Task: estimate the HSE06 hybrid DFT result for a Ga–Si defect pair ($\mathrm{Ga_{Ge}}$–$\mathrm{Si_{Ge}}$) in tetragonal germanium(IV) oxide (charge +1, spin 1, about Cs symmetry, nucleus: O with 1 Si at 1.83 Å and 2 Ge at 1.92 Å, 4.86 Å from the atom with the most spin, mean of 2 alike).
Answer: net p-electron spin within the atom's projector augmented-wave sphere 0.051 electrons